Computed values

Task: estimate the PET-MAD-S 1.6 (machine-learned potential) result for ordered CaAuAgSi1.5Ge0.5 [C2, no. 5].
Answer: polycrystalline shear modulus in the Voigt-Reuss-Hill approximation 38.28 GPa, isotropic Young's modulus in the Voigt–Reuss–Hill (VRH) scheme 99.92 GPa, frequency of the highest optical mode at Γ in the computed cell 428.5 cm⁻¹, alloy formation enthalpy from the I-4m2 parent compounds CaAuAgGe2 and CaAuAgSi2 0.132 meV atom⁻¹, ν_VRH 0.305 and polycrystalline longitudinal elastic wave velocity vl 4.325 km/s

Task: estimate the PET-OMat-S (machine-learned potential) result for the Sr-La-Pt-Zn compound SrLaPt2Zn2 [P-3m1, no. 164].
Answer: polycrystalline shear modulus in the Voigt-Reuss-Hill approximation 15.66 GPa, isotropic Young's modulus in the Voigt–Reuss–Hill (VRH) scheme 43.16 GPa, elastic modulus C11 102.0 GPa, elastic modulus C12 78.36 GPa, elastic modulus C13 43.99 GPa and elastic modulus C33 53.76 GPa

Task: estimate the DFT (PBEsol) result for Cs3K3BrCl2I3 [Cm].
Answer: polycrystalline shear modulus in the Voigt-Reuss-Hill approximation 6.10 GPa, isotropic Young's modulus in the Voigt–Reuss–Hill (VRH) scheme 15.76 GPa, frequency of the highest optical mode at Γ in the computed cell 117.4 cm⁻¹, alloy formation enthalpy from the R3m parent compounds CsKBrI and CsKClI 0.949 meV atom⁻¹, ν_VRH 0.292 and polycrystalline longitudinal elastic wave velocity vl 2.473 km/s

Q: What does PET-MAD-S 1.6 (machine-learned potential) give for Cd5HgS5Se [P3m1, no. 156]?
A: The polycrystalline shear modulus in the Voigt-Reuss-Hill approximation is 14.74 GPa, the isotropic Young's modulus in the Voigt–Reuss–Hill (VRH) scheme is 40.79 GPa, the elastic modulus C11 is 79.66 GPa, the elastic modulus C12 is 51.01 GPa, the elastic modulus C13 is 44.21 GPa and the elastic modulus C33 is 86.68 GPa.

Q: What does EAM (force field) give for the Ti-Ta-W compound TiTaW2 [Pmmm, no. 47]?
A: The polycrystalline shear modulus in the Voigt-Reuss-Hill approximation is 95.95 GPa, the isotropic Young's modulus in the Voigt–Reuss–Hill (VRH) scheme is 249.7 GPa, the ν_VRH is 0.301, the polycrystalline longitudinal elastic wave velocity vl is 4.773 km/s, the S-wave velocity of the polycrystalline material is 2.546 km/s and the θD^el is 331.1 K.

Task: estimate the MACE-MPA-0 (machine-learned potential) result for YTa2Ge2 (yttrium tantalum germanide) [I4/mmm, no. 139].
Answer: polycrystalline shear modulus in the Voigt-Reuss-Hill approximation 37.48 GPa, isotropic Young's modulus in the Voigt–Reuss–Hill (VRH) scheme 102.8 GPa, elastic modulus C11 156.6 GPa, elastic modulus C12 150.2 GPa, elastic modulus C13 90.59 GPa and elastic modulus C33 224.3 GPa

Task: estimate the DFT (PBEsol) result for Cs2FeGeTe4 [I-42m, no. 121].
Answer: polycrystalline shear modulus in the Voigt-Reuss-Hill approximation 8.83 GPa, isotropic Young's modulus in the Voigt–Reuss–Hill (VRH) scheme 22.81 GPa, elastic modulus C11 29.60 GPa, elastic modulus C12 11.05 GPa, elastic modulus C13 7.64 GPa and elastic modulus C33 58.01 GPa

Q: What does PET-OMat-S (machine-learned potential) give for the Sc-Nb-Ru compound ScNb2Ru3 [P4/mmm, no. 123]?
A: The polycrystalline shear modulus in the Voigt-Reuss-Hill approximation is 77.08 GPa, the isotropic Young's modulus in the Voigt–Reuss–Hill (VRH) scheme is 203.5 GPa, the elastic modulus C11 is 300.9 GPa, the elastic modulus C12 is 136.8 GPa, the elastic modulus C13 is 130.9 GPa and the elastic modulus C33 is 297.7 GPa.